GGA-PBE run on rhombohedral GeSi4C5 (R3m, rhombohedral) finished: ΔH_f = -0.1 eV atom⁻¹
TPSS run on rhombohedral manganese orthotellurate (Mn3TeO6) (R-3, rhombohedral) (remark: not the ground state; doubtful: it includes the strain energy of another functional's geometry) finished: ΔH_f = -1.3 eV atom⁻¹
GGA-PBEsol run on cubic germanium monosulfide (GeS) (F-43m, cubic) (remark: doubtful: it includes the strain energy of another functional's geometry) finished: ΔH_f = 0.1 eV atom⁻¹ [observed: GeS (Pnma): formation enthalpy = -69 kJ/mol (298 K)]
WC run on monoclinic Co2PtNiSi4 (Pm, monoclinic) (remark: doubtful: it includes the strain energy of another functional's geometry) finished: ΔH_f = -0.6 eV atom⁻¹
r²SCAN run on tetragonal LaCuCoGe2 (I-4m2, tetragonal) (remark: doubtful: it includes the strain energy of another functional's geometry) finished: ΔH_f = -0.6 eV atom⁻¹
GGA-PBE run on ZrGeSiO6 (P2) finished: ΔH_f = -2.5 eV atom⁻¹
WC run on tetragonal Li2CrTe2 (P-4m2, tetragonal) (remark: doubtful: it includes the strain energy of another functional's geometry) finished: ΔH_f = -0.5 eV atom⁻¹
DFT-LDA run on Nb3ZrN4 (C2/m) finished: ΔH_f = -1.8 eV atom⁻¹
GGA-PBE run on hexagonal TiWTe4 (P-6m2, hexagonal) (remark: doubtful: it includes the strain energy of another functional's geometry) finished: ΔH_f = -0.4 eV atom⁻¹
r²SCAN run on trigonal AuNiSn2 (P3m1, trigonal) finished: ΔH_f = -0.2 eV atom⁻¹
PET-MAD-S 1.6 (machine-learned potential) run on trigonal Hg3SeTe2 (P3m1, trigonal) finished: ΔH_f = -0.2 eV atom⁻¹
BLYP run on tetragonal GeSb2S4 (I-4m2, tetragonal) (remark: doubtful: it includes the strain energy of another functional's geometry) finished: ΔH_f = 0.0 eV atom⁻¹
vdW-DF-cx run on monoclinic Sn2GeSi (C2/m, monoclinic) finished: ΔH_f = 0.1 eV atom⁻¹
GGA-PBE run on monoclinic Au6STeCl2 (C2, monoclinic) finished: ΔH_f = 0.1 eV atom⁻¹
GGA-PBEsol run on orthorhombic Nb2S5 (Pmm2, orthorhombic) finished: ΔH_f = -0.6 eV atom⁻¹
MACE-MPA-0 (machine-learned potential) run on monoclinic Ga3PAsSb (Cm, monoclinic) finished: ΔH_f = -0.3 eV atom⁻¹
GGA-PBEsol run on tetragonal LiCaGaP2 (I-4m2, tetragonal) finished: ΔH_f = -0.7 eV atom⁻¹
vdW-DF-cx run on tetragonal Fe2Mn2Ni (I4mm, tetragonal) (remark: not the ground state; doubtful: it includes the strain energy of another functional's geometry) finished: ΔH_f = 0.1 eV atom⁻¹
GGA-PBEsol run on tetragonal NbZrTi2O8 (P-4m2, tetragonal) finished: ΔH_f = -3.0 eV atom⁻¹
GGA-PBEsol run on trigonal GaAl2N3 (P3m1, trigonal), P3m1 configuration, 17% heteroatomic pairs finished: ΔH_f = -1.2 eV atom⁻¹
GGA-PBE run on tetragonal B4AsSb3 (P-4m2, tetragonal) finished: ΔH_f = 0.3 eV atom⁻¹
PET-OMat-S (machine-learned potential) run on Sb3AgSn (Cm) finished: ΔH_f = 0.2 eV atom⁻¹
GGA-PBEsol run on rhombohedral Sc6InN7 (R-3m, rhombohedral) finished: ΔH_f = -1.8 eV atom⁻¹
MACE-MPA-0 (machine-learned potential) run on rhombohedral TaNbC2 (R-3m, rhombohedral) finished: ΔH_f = -0.6 eV atom⁻¹
DFT-LDA run on monoclinic Hf3Ge2SiN8 (Pm, monoclinic) (remark: doubtful: it includes the strain energy of another functional's geometry) finished: ΔH_f = -1.1 eV atom⁻¹
r²SCAN+D3(BJ) run on monoclinic AlGa3As4 (Cm, monoclinic) (remark: doubtful: it includes the strain energy of another functional's geometry) finished: ΔH_f = -0.5 eV atom⁻¹
DFT-LDA run on orthorhombic TaNb2N3 (Cmcm, orthorhombic), Cmcm configuration, 33% heteroatomic pairs (remark: doubtful: it includes the strain energy of another functional's geometry) finished: ΔH_f = -1.5 eV atom⁻¹
DFT-LDA run on hexagonal Ti2SC (P6_3/mmc, hexagonal) (remark: doubtful: it includes the strain energy of another functional's geometry) finished: ΔH_f = -1.5 eV atom⁻¹
PET-OMat-S (machine-learned potential) run on tetragonal FePdCo2 (P4/mmm, tetragonal) finished: ΔH_f = 0.0 eV atom⁻¹
GGA-PBEsol run on trigonal CoFeNi (P3m1, trigonal) finished: ΔH_f = 0.0 eV atom⁻¹
GGA-PBEsol run on rhombohedral titanium monosulfide (TiS) (R-3m, rhombohedral) (remark: doubtful: it includes the strain energy of another functional's geometry) finished: ΔH_f = -1.5 eV atom⁻¹ [observed: TiS (P63/mmc): formation enthalpy = -282.1 kJ/mol (298.15 K)]
TPSS run on rhombohedral InAlZnO4 (R3m, rhombohedral) (remark: doubtful: it includes the strain energy of another functional's geometry) finished: ΔH_f = -2.1 eV atom⁻¹